First-principles data

## K2MgBeAs2 (No. 72)
HSE06 hybrid DFT results
theoretical direct band gap: 2.04 eV
theoretical energy gap including spin-orbit interaction: 1.92 eV

## PrPm2In3Te6 (C2/m)
HSE06 hybrid DFT results
remark: 4f levels left out
theoretical direct band gap: 1.14 eV

## K3BaCu7S6 (No. 12)
HSE06 hybrid DFT results
theoretical direct band gap: 1.16 eV
theoretical energy gap including spin-orbit interaction: 1.11 eV

## CsAlSe2 (No. 15)
HSE06 hybrid DFT results
theoretical direct band gap: 3.91 eV
theoretical energy gap including spin-orbit interaction: 3.88 eV

## Cs2Cu3ZrF12 (No. 166)
HSE06 hybrid DFT results
theoretical direct band gap: 4.71 eV

## CuSi2P3 (Cc)
HSE06 hybrid DFT results
theoretical direct band gap: 0.98 eV
theoretical energy gap including spin-orbit interaction: 0.98 eV

## Cs2ZnTe2 (Ibam)
HSE06 hybrid DFT results
theoretical direct band gap: 3.11 eV
theoretical energy gap including spin-orbit interaction: 2.83 eV
theoretical SOC-corrected minimum direct gap: 2.86 eV

## C18H17BrOTi (P-1)
HSE06 hybrid DFT results
theoretical direct band gap: 3.44 eV
theoretical energy gap including spin-orbit interaction: 3.40 eV

## C17H18O4 (No. 9)
HSE06 hybrid DFT results
theoretical direct band gap: 3.38 eV
theoretical energy gap including spin-orbit interaction: 3.38 eV

## C7H13BF3N (P21/m)
r2SCAN+rVV10 results
theoretical direct band gap: 7.13 eV

## K2PaI2Br4 (C2/m)
HSE06 hybrid DFT results
theoretical direct band gap: 3.26 eV

## Cs2Pb(TeO3)2 (No. 166)
HSE06 hybrid DFT results
theoretical direct band gap: 4.13 eV
theoretical energy gap including spin-orbit interaction: 3.65 eV
theoretical SOC-corrected minimum direct gap: 4.04 eV

## KNaAgBr3 (No. 11)
HSE06 hybrid DFT results
theoretical direct band gap: 3.59 eV
theoretical energy gap including spin-orbit interaction: 3.52 eV

## SrLaCuSe3 (No. 62)
HSE06 hybrid DFT results
theoretical direct band gap: 1.14 eV
theoretical energy gap including spin-orbit interaction: 1.03 eV

## K2SrGeCl6 (No. 146)
HSE06 hybrid DFT results
theoretical direct band gap: 4.94 eV
theoretical energy gap including spin-orbit interaction: 4.88 eV

## C8H8N18O8 (No. 2)
r2SCAN+rVV10 results
theoretical direct band gap: 1.91 eV